C12H20Ca2CuN6O22 (space group P-1) by r²SCAN+U+rVV10 → net magnetic moment 0.02 μB/atom
Cu3TiO4 (space group P2/m) by r²SCAN+U → net magnetic moment 0.00 μB/atom
Na2CrUS4 (space group P2/m) by DFT-r2SCAN → net magnetic moment 0.75 μB/atom
Cr2SnTeO8 (space group Cmmm) by r²SCAN+U → net magnetic moment 0.00 μB/atom
BiRuSbO6 (space group P-31c) by DFT-r2SCAN → net magnetic moment 0.00 μB/atom
HfCoCuGa (space group F-43m) by DFT-r2SCAN → net magnetic moment 0.00 μB/atom
Ni2MnTi3(PO4)6 (space group R3) by r²SCAN+U → net magnetic moment 0.00 μB/atom
Bi2MnF12 (space group P1) by r²SCAN+U → net magnetic moment 0.20 μB/atom
Na2CuP2O7 (space group C2/c) by DFT-r2SCAN → net magnetic moment 0.00 μB/atom
Ti4MnN2 (space group Cmcm) by DFT-r2SCAN → net magnetic moment 0.00 μB/atom
NaNpS2 (space group I41/amd) by DFT-r2SCAN → net magnetic moment 1.00 μB/atom
MnPd5Zn2 (space group I4/mmm) by DFT-r2SCAN → net magnetic moment 0.00 μB/atom
C8H16CuN8Pt (space group P-1) by r²SCAN+rVV10 → net magnetic moment 0.03 μB/atom
ZrTiAg (space group P4/nmm) by DFT-r2SCAN → net magnetic moment 0.00 μB/atom
Sc2TiAs3 (space group I4/mmm) by DFT-r2SCAN → net magnetic moment 0.00 μB/atom
CsCuRhF6 (space group Imma) by r²SCAN+U → net magnetic moment 0.00 μB/atom